Calculations on a pair made of Al-site Si and O-site C in alpha-alumina (charge +1, spin 1, about C1 symmetry, nucleus: Al with 5 O at 1.84 to 1.98 Å and 1 C at 2.00 Å, 2.0 Å from the atom with the most spin) with hybrid DFT (HSE06) yield a ²⁷Al nuclear quadrupole coupling constant (NQCC) of -4.97 MHz, an EFG asymmetry (V_xx − V_yy)/V_zz of 0.52, a site spin magnetisation (Voronoi-cell integration) of 0.048 electrons, a spin-up minus spin-down s occupation in the atom's PAW sphere of 0.005 electrons, a spin-up minus spin-down p occupation in the atom's PAW sphere of 0.015 electrons and a d-orbital spin population in the atom's PAW sphere of 0.012 electrons. Calculations on a pair made of Al-site Ti and Al-site Si in wurtzite aluminum nitride (charge -1, spin 3/2, about C1 symmetry, nucleus: Al with 4 N at 1.80 to 1.90 Å, 3.19 Å from the atom with the most spin) with DD-PBE0 on HSE06 geometries yield a ²⁷Al nuclear quadrupole coupling constant (NQCC) of -5.82 MHz and a site spin magnetisation (Voronoi-cell integration) of 0.017 electrons. Calculations on a pair made of a substitutional N impurity and a substitutional Al impurity in diamond (carbon) (charge +1, spin 1/2, about Cs symmetry, nucleus: Al with 1 N at 1.76 Å and 3 C at 1.76 to 1.80 Å, part of the defect, 1.79 Å from the atom with the most spin) with PBEsol on HSE06 geometries (remark: probably depends on the cell's size) yield a ²⁷Al nuclear quadrupole coupling constant (NQCC) of -15.2 MHz and a site spin magnetisation (Voronoi-cell integration) of 0.043 electrons. Calculations on Al on Ga's site next to F on N's site in wurtzite GaN (P63mc) (charge +1, spin 1/2, about Cs symmetry, nucleus: Al with 1 F at 1.81 Å and 3 N at 1.85 to 1.86 Å, part of the defect, 3.56 Å from the atom with the most spin) with PBEsol on HSE06 geometries (remark: this charge is never the stable one) yield a ²⁷Al nuclear quadrupole coupling constant (NQCC) of 17.4 MHz and a site spin magnetisation (Voronoi-cell integration) of 0.006 electrons. With hybrid DFT (HSE06), we obtain for a pair made of B-site Al and B-site Al in h-boron nitride (P63/mmc) (at the measured lattice, charge +1, spin 1/2, about C2 symmetry, nucleus: Al with 4 N at 1.75 to 2.02 Å, part of the defect, 1.8 Å from the atom with the most spin, mean of 2 alike) a ²⁷Al nuclear quadrupole coupling constant (NQCC) of -12.7 MHz, an EFG asymmetry (V_xx − V_yy)/V_zz of 0.50, a site spin magnetisation (Voronoi-cell integration) of 0.001 electrons, a spin-up minus spin-down s occupation in the atom's PAW sphere of -0.004 electrons, a spin-up minus spin-down p occupation in the atom's PAW sphere of -0.002 electrons and a d-orbital spin population in the atom's PAW sphere of 0.009 electrons. With PBEsol on HSE06 geometries, we obtain for a pair made of In-site Mo and In-site Al in cubic indium oxide (charge +1, spin 1, on the In site with 6 O at a mean 2.18 Å and the In site with 6 O at a mean 2.19 Å, about C1 symmetry, nucleus: Al with 6 O at 1.94 to 2.15 Å, part of the defect, 3.3 Å from the atom with the most spin) (remark: not a gapped ground state in this method) a ²⁷Al nuclear quadrupole coupling constant (NQCC) of 4.83 MHz and a site spin magnetisation (Voronoi-cell integration) of 0.009 electrons.